DFT results

crystal & space group & case & method & result & experiment \\
\hline
Pd2TeSeS2 & P21 & - & HSE06 & calculated band gap 1.54 eV & - \\
ordered W1.5Mo1.5Pt & P-4m2 & -2.4% biaxial strain in the (001) plane & r²SCAN & strain normal to the (001) plane 3.467 % & - \\
fluorite CaF2 & - & +1% uniaxial strain along [111] & TASK & calculated band gap 10.45 eV & unstrained CaF2 (Fm-3m): band gap = 12.1 eV \\
NiCo2CuSn4 & C2/m & - & HSE06 & density of states within about 0.2 eV of the Fermi level 0.390 states/eV per atom & - \\